First-principles data

With r²SCAN, we obtain for orthorhombic Rh5SrAs2 in Immm, #71 an elastic constant C44 of 37.2 GPa, an elastic constant C55 of 105 GPa and an elastic constant C66 of 73.1 GPa. Calculations on tetragonal PdScY2 in P4/mmm, #123 with r²SCAN yield a shear modulus G of 30.8 GPa, an elastic modulus (E) of 79.3 GPa, a Poisson's ratio ν of 0.29, a density of 5.34 g/cm³, a bulk modulus −V(∂P/∂V) of 60.7 GPa and a universal anisotropy of 0.38. Calculations on trigonal PuYTlCl6 in P-31c, #163 with r²SCAN+U yield a ⟨V_Bader⟩(Tl) of 34.5 Å3, a ⟨V_Bader⟩(Y) of 14.2 Å3, a ⟨V_Bader⟩(Pu) of 24.5 Å3 and a ⟨V_Bader⟩(Cl) of 36.1 Å3. With r²SCAN, we obtain for orthorhombic AuV3 in Cmmm, #65 a ⟨V_Bader⟩(V) of 13.1 Å3 and a ⟨V_Bader⟩(Au) of 19.2 Å3. Calculations on tetragonal Ga4Zn3PdSr2 in P-4m2, #115 with r²SCAN yield a real permittivity ε′ at 633 nm of -13 and an imaginary part of the dielectric function at 633 nm of 14. Calculations on AgMn5Cl12 in C2/m with r²SCAN+U+rVV10 shifted to the HSE06 gap yield a computed absorption onset relative to the band gap of 0.03 eV, a photon energy at which the direct absorption coefficient reaches 10 μm⁻¹ of 1.04 eV, an α_dir(589 nm) of 0.72 per μm and an ideal solar conversion efficiency of a 0.5 micron thick PV cell without phonon-assisted absorption of 22.9 %. With r²SCAN, we obtain for tetragonal AlTa5Si2 in I4/mcm, #140 an atomic volume of 16.2 Å³/atom. With r²SCAN, we obtain for trigonal Ba3Ge6O9N4 in P3, #143 a mn* parallel to the (001) plane of 0.37 m_0 and a me*[001] of 0.49 m_0.